DFT results

ruthenium metal (Ru) in P6₃/mmc, Ti_Ru + N_i defect complex, 4.29 Å pair in a 96-site cell, 1 host atom common to both first shells, N–Ru coordination number 6; DFT (r2SCAN); change in relaxation volume upon pair formation: -0.1 Å3; largest shift in position of any host atom: 0.14 Å; QTAIM atomic charge q(Ti): 1.42 e; minimum Ti-Ru distance: 2.61 Å; offset Δr(Ti) from the lattice site: 0.01 Å; QTAIM atomic charge q(N): -1.09 e
Ir in Fm-3m, Mn-N pair (Mn on Ir's site and interstitial N), 108-site supercell, 3.22 Å apart, sharing 2 host neighbours, N beside 4 Ir; DFT (r2SCAN); change in relaxation volume upon pair formation: 0.2 Å3; largest shift in position of any host atom: 0.24 Å; QTAIM atomic charge q(Mn): 0.98 e; minimum Mn-Ir distance: 2.70 Å; offset Δr(Mn) from the lattice site: 0.02 Å; QTAIM atomic charge q(N): -0.86 e
copper (Cu) in Fm3̄m, Ir_Cu + N_i defect complex, 108-site cell, d_pair = 1.95 Å, 4 host neighbors in common, CN(N–Cu) = 5; DFT (r2SCAN); change in relaxation volume upon pair formation: 0.1 Å3; largest shift in position of any host atom: 0.16 Å; QTAIM atomic charge q(Ir): -0.34 e; minimum Ir-Cu distance: 2.52 Å; offset Δr(Ir) from the lattice site: 0.12 Å; QTAIM atomic charge q(N): -1.12 e
metallic rhodium (Rh) in Fm3̄m, C_i-H_i defect pair, supercell: 108 sites, separation: 2.77 Å, shared host neighbors: 2, Rh neighbors: 6 for C, 6 for H; DFT (r2SCAN); change in relaxation volume upon pair formation: -0.1 Å3; largest shift in position of any host atom: 0.11 Å; QTAIM atomic charge q(C): -0.55 e; minimum C-Rh distance: 1.99 Å; QTAIM atomic charge q(H): -0.08 e; minimum H-Rh distance: 1.92 Å
NiSi in Pnma, N-N pair (N off-centre on a vacant Ni site), MnP type structure, 96-site supercell, 5.44 Å apart, on lattice sites 4.08 Å apart, sharing no host neighbours, each N beside 3 Si and 1 Ni; DFT (r2SCAN); change in relaxation volume upon pair formation: -0.7 Å3; largest shift in position of any host atom: 0.55 Å; QTAIM atomic charge q(N): -2.18 e; shorter of the 2 distinct N–Si nearest-neighbour distances: 1.80 Å; nearest-neighbor N–Si distance (larger of 2 distinct values): 1.81 Å; smallest of the 2 distinct N off-site displacements: 1.00 Å
molybdenum (Mo) in Im3̄m, substitutional Cu-P pair (both on Mo sites), 108-site supercell, pair separation 3.29 Å, lattice-site separation 3.15 Å, 4 common host neighbors; DFT (r2SCAN); change in relaxation volume upon pair formation: 0.0 Å3; largest shift in position of any host atom: 0.06 Å; QTAIM atomic charge q(Cu): -0.41 e; minimum Cu-Mo distance: 2.68 Å; offset Δr(Cu) from the lattice site: 0.13 Å; QTAIM atomic charge q(P): -1.03 e